| formula | space group | functional | result |
|---|---|---|---|
| BaMg2Sb2 | #62 | hybrid DFT (HSE06) | theoretical bandgap energy 1.28 eV |
| CaMgNi4 | F-43m | DFT (r2SCAN) | net magnetic moment μ 0.23 Bohr magnetons per atom |
| double perovskite Nd2ZnTiO6 | - | hybrid DFT (HSE06) | Heyd–Scuseria–Ernzerhof (HSE06) bulk modulus B 175 GPa; shear modulus (HSE06) 76 GPa; HSE06 Young's modulus 200 GPa |
| Na3TcO5 | #129 | r²SCAN+rVV10 | net magnetic moment μ 0.00 Bohr magnetons per atom |